First-principles data

rock-salt CaPo
functional: r2SCAN+rVV10
average phonon frequency of the Ca atoms: 151 cm⁻¹
average phonon frequency of the Po atoms: 68 cm⁻¹

orthorhombic K₂MoS₄ (Pnma)
functional: r2SCAN+rVV10
average phonon frequency of the K atoms: 99 cm⁻¹
average phonon frequency of the Mo atoms: 235 cm⁻¹
average phonon frequency of the S atoms: 217 cm⁻¹

rhombohedral TiVO₃ (R3c)
functional: r2SCAN+U
average phonon frequency of the Ti atoms: 289 cm⁻¹
average phonon frequency of the V atoms: 268 cm⁻¹
average phonon frequency of the O atoms: 435 cm⁻¹

hexagonal AgAuGa₂O₄ (P6̄m2)
functional: DFT (r2SCAN)
average phonon frequency ⟨ω⟩: 323 cm⁻¹
Debye temperature from the first moment of the phonon density of states: 619 K
width of the largest phonon bandgap: 0 cm⁻¹
phonon zero-point energy E_ZP: 60.0 meV atom⁻¹
constant-volume specific heat capacity at 298 K: 0.311 J g⁻¹ K⁻¹

BiSiTe3 (R-3)
functional: r2SCAN+rVV10
average phonon frequency of the Bi atoms: 70 cm⁻¹
average phonon frequency of the Si atoms: 326 cm⁻¹
average phonon frequency of the Te atoms: 95 cm⁻¹

cubic SrIn₂O₄ (Fd3̄m)
functional: DFT (r2SCAN)
average phonon frequency of the Sr atoms: 155 cm⁻¹
average phonon frequency of the In atoms: 168 cm⁻¹
average phonon frequency of the O atoms: 394 cm⁻¹

K2MgZn2Se4 (C2/m)
functional: r2SCAN+rVV10
average phonon frequency of the K atoms: 111 cm⁻¹
average phonon frequency of the Mg atoms: 189 cm⁻¹
average phonon frequency of the Zn atoms: 141 cm⁻¹
average phonon frequency of the Se atoms: 132 cm⁻¹

orthorhombic Pt₂AlCrO₈ (Immm)
functional: DFT (r2SCAN)
average phonon frequency of the Pt atoms: 218 cm⁻¹
average phonon frequency of the Al atoms: 374 cm⁻¹
average phonon frequency of the Cr atoms: 314 cm⁻¹
average phonon frequency of the O atoms: 514 cm⁻¹

hexagonal CaAuAs (P6₃/mmc)
functional: DFT (r2SCAN)
average phonon frequency of the Ca atoms: 144 cm⁻¹
average phonon frequency of the Au atoms: 73 cm⁻¹
average phonon frequency of the As atoms: 147 cm⁻¹

triclinic ZnS₂O₆·6H₂O (P1̄)
functional: r2SCAN+rVV10
average phonon frequency of the Zn atoms: 161 cm⁻¹
average phonon frequency of the H atoms: 1682 cm⁻¹
average phonon frequency of the S atoms: 637 cm⁻¹
average phonon frequency of the O atoms: 435 cm⁻¹

double perovskite Sr₂AlTaO₆ (Fm3̄m)
functional: DFT (r2SCAN)
average phonon frequency of the Sr atoms: 135 cm⁻¹
average phonon frequency of the Al atoms: 409 cm⁻¹
average phonon frequency of the Ta atoms: 194 cm⁻¹
average phonon frequency of the O atoms: 438 cm⁻¹

monoclinic SrCaLaSbO₆ (Pc)
functional: DFT (r2SCAN)
average phonon frequency of the Sr atoms: 135 cm⁻¹
average phonon frequency of the Ca atoms: 262 cm⁻¹
average phonon frequency of the La atoms: 127 cm⁻¹
average phonon frequency of the Sb atoms: 244 cm⁻¹
average phonon frequency of the O atoms: 398 cm⁻¹

ZrRuSb (F-43m)
functional: DFT (r2SCAN)
average phonon frequency of the Zr atoms: 139 cm⁻¹
average phonon frequency of the Ru atoms: 145 cm⁻¹
average phonon frequency of the Sb atoms: 132 cm⁻¹

monoclinic Bi₂TeO₆ (P2₁/c)
functional: DFT (r2SCAN)
average phonon frequency of the Bi atoms: 102 cm⁻¹
average phonon frequency of the Te atoms: 253 cm⁻¹
average phonon frequency of the O atoms: 430 cm⁻¹

CuNi2TeO6 (P1)
functional: r2SCAN+U
average phonon frequency of the Cu atoms: 187 cm⁻¹
average phonon frequency of the Ni atoms: 226 cm⁻¹
average phonon frequency of the Te atoms: 251 cm⁻¹
average phonon frequency of the O atoms: 457 cm⁻¹

orthorhombic IrPdB (Fdd2)
functional: DFT (r2SCAN)
average phonon frequency of the Ir atoms: 149 cm⁻¹
average phonon frequency of the Pd atoms: 138 cm⁻¹
average phonon frequency of the B atoms: 488 cm⁻¹

MnZrSe3 (C2/m)
functional: DFT (r2SCAN)
average phonon frequency of the Mn atoms: 118 cm⁻¹
average phonon frequency of the Zr atoms: 135 cm⁻¹
average phonon frequency of the Se atoms: 134 cm⁻¹

Ag2HgSI2 (Cmc21)
functional: r2SCAN+rVV10
average phonon frequency of the Ag atoms: 67 cm⁻¹
average phonon frequency of the Hg atoms: 68 cm⁻¹
average phonon frequency of the S atoms: 266 cm⁻¹
average phonon frequency of the I atoms: 78 cm⁻¹

perovskite YVO₃ (Pnma)
functional: r2SCAN+U
average phonon frequency of the Y atoms: 181 cm⁻¹
average phonon frequency of the V atoms: 310 cm⁻¹
average phonon frequency of the O atoms: 434 cm⁻¹

orthorhombic SrCaMgAs₂ (Cmc2₁)
functional: r2SCAN+rVV10
average phonon frequency of the Sr atoms: 103 cm⁻¹
average phonon frequency of the Ca atoms: 181 cm⁻¹
average phonon frequency of the Mg atoms: 247 cm⁻¹
average phonon frequency of the As atoms: 139 cm⁻¹

RbFe2Se3 (Cmcm)
functional: r2SCAN+rVV10
average phonon frequency of the Rb atoms: 63 cm⁻¹
average phonon frequency of the Fe atoms: 208 cm⁻¹
average phonon frequency of the Se atoms: 137 cm⁻¹

ZrNI (R-3m)
functional: r2SCAN+rVV10
average phonon frequency of the Zr atoms: 207 cm⁻¹
average phonon frequency of the N atoms: 505 cm⁻¹
average phonon frequency of the I atoms: 105 cm⁻¹

orthorhombic Ca₂MgSb₂ (Cmc2₁)
functional: r2SCAN+rVV10
average phonon frequency of the Ca atoms: 152 cm⁻¹
average phonon frequency of the Mg atoms: 227 cm⁻¹
average phonon frequency of the Sb atoms: 101 cm⁻¹

trigonal BaZn(SO₄)₂ (P3̄)
functional: DFT (r2SCAN)
average phonon frequency of the Ba atoms: 92 cm⁻¹
average phonon frequency of the Zn atoms: 166 cm⁻¹
average phonon frequency of the S atoms: 688 cm⁻¹
average phonon frequency of the O atoms: 505 cm⁻¹